Simulation summary

Compound & Symmetry & System & Method & Remark & Highest Γ-point phonon frequency [cm^-1] \\
\hline
rhombohedral Ni$_{3}$Sn$_{2}$Pb & R32, rhombohedral & - & DFT (PBEsol) & without LO-TO splitting & 256 \\
tetragonal CaYS$_{2}$ & P4/mmm, tetragonal & - & PET-OMAD-S (machine-learned potential) & without LO-TO splitting & 298 \\
cubic MgAuGa & F$\bar{4}$3m, cubic & - & SevenNet-l3i5 (machine-learned potential) & without LO-TO splitting & 195 \\
trigonal BaCdCu$_{2}$P$_{2}$ & P$\bar{3}$m1, trigonal & same cell size and shape as BaMgCu$_{2}$P$_{2}$ & DFT (PBEsol) & without LO-TO splitting & 272 \\
monoclinic AgBSe$_{2}$ & Cc, monoclinic & at p = 8 GPa & HSE06 hybrid DFT & doubtful; without LO-TO splitting & 710 \\
BF2 & P21/c & at 1 GPa & HSE06+D3 & without LO-TO splitting & 1432 \\
cubic TiNi$_{4}$Au & F$\bar{4}$3m, cubic & - & PET-OMat-S (machine-learned potential) & without LO-TO splitting & 399 \\
tetragonal LuGe$_{2}$TaO$_{8}$ & I$\bar{4}$, tetragonal & - & PET-MAD-S 1.6 (machine-learned potential) & without LO-TO splitting & 798 \\
MgCu2SiS3Se & Cm & - & SevenNet-0 (machine-learned potential) & without LO-TO splitting & 444 \\
LuAlCO & P63mc & - & DFT (PBEsol) & without LO-TO splitting & 785 \\
tetragonal MgTa$_{2}$Sn & P4/mmm, tetragonal & - & PET-MAD-S 1.6 (machine-learned potential) & without LO-TO splitting & 313 \\
tetragonal ZrAgAl$_{2}$ & P4/mmm, tetragonal & - & HSE06 hybrid DFT & without LO-TO splitting & 310 \\
trigonal RbLiHgF$_{6}$ & P312, trigonal & - & PET-MAD-S 1.6 (machine-learned potential) & without LO-TO splitting & 466 \\
cubic SrY$_{2}$Se$_{4}$ & Fd$\bar{3}$m, cubic & - & PET-OMAD-S (machine-learned potential) & without LO-TO splitting & 208 \\
monoclinic CaCu$_{2}$Sn$_{2}$ & C2/m, monoclinic & -1% strain applied along the [001] axis & MACE-MPA-0 (machine-learned potential) & without LO-TO splitting & 198 \\
FeSi2 & Fm-3m & +1.2% biaxial strain in the (001) plane & r2SCAN meta-GGA & without LO-TO splitting & 326 \\